DFT results

Crystal & Space group & Case & Theory & Surface energy [J/m2] \\
\hline
Na$_3$BiO$_4$ & P2/c, no. 13 & (010) surface plane, 13.4 Å film & DFT (PBEsol) & 0.61 \\